Calculated properties

Within r2SCAN + T-matrix and Boltzmann transport, Si on Al's site in wurtzite AlN (space group P63mc) (charge +1, no free-carrier scattering, 1e20 defects/cm³, averaged over directions) (remark: this method missed its lab check on dopants that give free carriers; the defect's scattering is probably a little low) is found to have a decrease in the lattice contribution to the thermal conductivity at 300 K of 11 % and an excess thermal resistivity at 300 K of 0.35 m K/kW. Within rev-vdW-DF2, the surface reaction Co(cyclo[C(CHCH3)CHCHCHCH])(ads) → Co(ads) + cyclo[C(CHCH3)CHCHCHCH](ads) on CoSi2(111) (Si termination) (remark: this method missed its lab check; the program warned about an electronic state) is found to have a transition-state energy relative to the adsorbed reactant of 1.37 eV. the reaction Ir(Me-amd)(CO)2* + O* → Ir(CH3NC(CH3)NCH2)(CO)2* + OH* on Ir(111) (Me-amd: N,N'-dimethylacetamidinate) was studied in harmonic transition-state theory on RPBE//rev-vdW-DF2, where its 200 °C forward rate constant per site at unit coverages, log10(k/s⁻¹) equals -2.5, its 300 °C forward rate constant per site at unit coverages, log10(k/s⁻¹) equals 0.0, its 400 °C forward rate constant per site at unit coverages, log10(k/s⁻¹) equals 1.8 and its 300 °C reverse rate constant per site at unit coverages, log10(k/s⁻¹) equals 7.5. Within r2SCAN, a Nb substitutional on Ga in hexagonal gallium(III) nitride (charge +2, atom: Ga with 4 N at 1.92 to 2.03 Å, 3.3 Å from the defect) is found to have a net Bader charge on Ga in the ground state of 1.62 e and a defect-induced change in the Bader charge on gallium of 0.01 e. the gas-phase dissociation C5Me5H → C5Me5 + H (parent molecule: pentamethylcyclopentadiene) was studied in B2GP-PLYP-D3(BJ)//ωB97X-D3(BJ) (remark: not checked against measurements), where its bond dissociation energy D_0 equals 3.27 eV. the gas-phase dissociative ionization e⁻ + c-C5H10 → C5H9⁺ (SMILES [CH]1CCCC1) + H + 2 e⁻ (parent molecule: cyclopentane) was studied in B2GP-PLYP-D3(BJ)//ωB97X-D3(BJ) (remark: this method's mean absolute error is over its lab check's limit), where its thermodynamic threshold energy at 0 K equals 11.08 eV. gaseous PMe2 was studied in PBE0-D3(BJ), where its electric dipole moment equals 1.52 D, its ε_HOMO equals -5.94 eV, its computed energy difference between the LUMO and the HOMO equals 3.81 eV, its ZPE equals 193.1 kJ mol⁻¹, its absolute entropy at 298 K (standard state) equals 293 J/(mol K) and its ω of the strongest IR band (harmonic) equals 967 cm-1. the reaction Al(C2H5)3Br* → Al(C2H5)2Br* + C2H5* on Al-terminated γ-TiAl(110) was studied in optB88-vdW//rev-vdW-DF2 (remark: the same calculation in rev-vdW-DF2 missed its lab check; only an estimate, as no saddle converged; further bonds break past the saddle), where its transition-state energy relative to the adsorbed reactant equals 0.41 eV. Within HSE06 ΔSCF on r2SCAN+rVV10 geometries, a C atom (in C9H24HfN3; bonded to 2 H, N and C; one of 3 alike) of the adsorbed product of the step O-H* + Hf(NEtMe)4 → O-Hf(NEtMe)3* + HNEtMe on SiO2(101) (α-cristobalite, single SiOH: 4.9 nm⁻²) (coverage 0.61 per nm²) (remark: its lab check passed, but had no case like this; the product may have lower forms) is found to have a BE(C 1s) relative to E_vac of the surface prior to adsorption (single-line experimental calibration) of 290.84 eV. the gas-phase reaction Te(tBu)2 + HF → Te(tBu)F + isobutane was studied in transition-state theory on PBE0-D3(BJ) (remark: not checked against measurements; the barrier from the reactants' complex may be much higher), where its log10 of the effective first-order rate constant in s⁻¹ for 100 Pa of coreactant at 200 °C equals -17.8, its log10 of the effective first-order rate constant in s⁻¹ for 100 Pa of coreactant at 300 °C equals -14.1 and its log10 of the effective first-order rate constant in s⁻¹ for 100 Pa of coreactant at 400 °C equals -11.6. the metathesis reaction MoCl4 + SiH(CH3)3 → MoHCl3 + SiCl(CH3)3 in the gas phase was studied in r2SCAN-D4//ωB97X-D3(BJ) (remark: not checked against measurements), where its ΔH of reaction at 298 K equals -2.5 kJ mol⁻¹. Within r2SCAN, interstitial O in a-InGaZnO4 at a reduced density of 5.24 g/cm³ (at a site where it rests at charge 0 as a peroxide ion, with O bonded to Ga at 1.86 Å, In at 2.18 Å, and O bonded to Zn at 2.02 Å, In at 2.18 Å) (remark: a learned potential made the glass; not checked against measurements, and a related check on crystals missed; a single hole may be bound too weakly; one site in one model) is found to have a (-1/0) level's depth below the conduction band minimum of 0.54 eV, a (-2/-1) level's depth below the conduction band minimum of 0.93 eV, an acceptor ionization energy (-1/0) of 0.81 eV and a (-2/-1) level relative to the valence band maximum of 0.42 eV. An O atom (neighbours Zn at 1.94 Å (which has 4 O), Zn at 2.00 Å (4 O), In at 2.11 Å (4 O); 3.22 Å from the defect) at an O vacancy (charge +1; the missing O was bonded to 2 In and 2 Zn; nearest metals Zn at 1.7 Å, In at 2.1 Å, Zn at 2.3 Å, In at 2.4 Å and In at 3.8 Å) in amorphous mixed oxide of indium, gallium and zinc in the atomic proportions 3:1:1 was studied in r2SCAN (remark: not checked against measurements; a learned potential made the glass; it may ionize in a larger cell; this form is never the stable one in HSE06), where its ¹⁷O isotropic hyperfine coupling constant equals -72.0 MHz, its principal ¹⁷O hyperfine coupling constant of smallest magnitude equals -55.0 MHz, its oxygen-17 principal hyperfine parameter A of intermediate magnitude equals -56.0 MHz and its principal ¹⁷O hyperfine coupling constant of largest magnitude equals -104 MHz. one platinum atom on a free-standing, defect-free graphene sheet was studied in HSE06+rVV10 on r2SCAN+rVV10 geometries (remark: not checked against measurements), where its energy barrier for passing through the monolayer from the landing site equals 9.92 eV. the gas-phase dissociation Ge(allyl)Me3 → Ge(allyl)Me2 + CH3 was studied in r2SCAN-D4//ωB97X-D3(BJ) (remark: not checked against measurements), where its bond dissociation energy D_0 equals 3.12 eV. CHCHCH/TaSi2(10-12) (Si-terminated) was studied in rev-vdW-DF2 (remark: this method missed its lab check), where its ΔE_f [CH4(g)/H2(g) reference] equals 2.34 eV. gaseous InH(NMe3) (name: hydrido(trimethylamine)indium) was studied in binary-encounter-Bethe (BEB) theory on Hartree-Fock orbitals with an ωB97M-V threshold (remark: not checked against measurements), where its maximum total electron ionization cross section σ_max equals 15.4 Å² and its electron energy at which the ionization cross section peaks equals 72 eV. the complexation equilibrium [Pd(H2O)4]²⁺ + C6H4N3⁻ ⇌ [Pd(C6H4N3)(H2O)3]⁺ + H2O in water (ligand, in any protonation state: benzotriazole) was studied in ωB97M-V/SMD//B3LYP-D4 with 12 explicit outer waters plus a DLPNO-CCSD(T) correction found without them (remark: the same calculation in ωB97M-V/SMD missed its lab check; the method's mean absolute error on like measurements is 2.3 log units; a structure keeps a stray imaginary mode), where its log K for binding at 25 °C equals 13.9. AlN (wurtzite), Sc content 33.3% of cation sites ((0001) film at 0% biaxial strain, one quasi-random Al32Sc16N48 cell) was studied in r2SCAN+rVV10, where its volume per cation equals 23.01 Å^3, its c/a ratio equals 1.532, its ū (cell-averaged internal parameter) equals 0.3949 and its mean in-plane stress (tensile positive) equals 0.0 GPa. Within transition-state theory on PBEsol with r2SCAN+rVV10's prefactor, an isolated Ru adatom on Ta(110) whose top layer contains Zr at a fraction of 1/4 (remark: not checked against measurements; the added element's arrangement is assumed) is found to have a hopping rate per path in the easiest direction at 25 °C of 5.9e-11 s⁻¹, a hopping rate per path in the easiest direction at 100 °C of 2.1e-06 s⁻¹, a hopping rate per path in the easiest direction at 250 °C of 0.33 s⁻¹ and a hopping rate per path in the easiest direction at 400 °C of 250 s⁻¹. The reaction Hhfac → C5HO2F6* + H* (Hhfac = hexafluoroacetylacetone (enol)) on amorphous Si3N4 with 4.3 NH2 and 4.3 NH per nm² (1.16 nm² cell, gas at 10 Pa) was studied in transition-state theory on HSE06-D3(BJ)//r2SCAN+rVV10 (remark: r2SCAN+rVV10 missed its lab check on sticking probabilities; its edge-sharing tetrahedra may be unusually reactive; no saddle was found; one patch of a glass that a learned potential made; the product can fall back, so it assumes a further step that takes 1 s; the slab has a lower form), where its base-10 logarithm of the per-site net rate in s⁻¹ at 150 °C, assuming no competing reactions equals 0.9, its base-10 logarithm of the per-site net rate in s⁻¹ at 250 °C, assuming no competing reactions equals -1.9, its base-10 logarithm of the per-site net rate in s⁻¹ at 350 °C, assuming no competing reactions equals -3.8 and its base-10 logarithm of the per-site net rate in s⁻¹ at 450 °C, assuming no competing reactions equals -5.1. Within r2SCAN, an O vacancy near the interface of amorphous Al2O3 on amorphous InGaZnO4 (6.4 Å into the amorphous InGaZnO4 from interface 1, total charge 0, reaction: the O vacancy + H2 → 2 H on its cations) (remark: one path at one site in one model; an end point may not be fully relaxed; the path dips below its end; not checked against measurements) is found to have a reaction energy (negative = exothermic) of 0.60 eV. Within PBEsol, the band of the scissor of PH2 bonded to P (one mode per cell) at the reacting site after the step PH3(g) + H* → PH2* + H2(g) (at a surface P atom; with one H on each dimer) on H-covered In0.5Ga0.5P(001)-2×2 (1.3 nm² cell) (remark: not checked against measurements; the product may have lower forms; rough, from few k-points) is found to have an I_IR per cell (in-plane, x + y) of 1.7 km/mol. Within r2SCAN, an O vacancy near the interface of amorphous HfO2 on amorphous InGaZn4O7 (0.6 Å into the amorphous InGaZn4O7 from interface 1) (remark: one site in one model; one charge is only metastable; a nearby site is lower; a lower state of another sort isn't counted; includes a wider rearrangement of the stack; a lower structure may be missing; the same calculation in HSE06 missed its lab check) is found to have a Fermi level above the amorphous InGaZn4O7 VBM at which charge states +2 and +1 have equal formation energy of 2.33 eV.